First-principles data

Q: What does MVS give for the (11-20) AlFe4VSi2 surface (space group R-3m, No. 166) (thickness t = 3.9 Å) (remark: doubtful)?
A: The net moment is 1.03 μB/atom.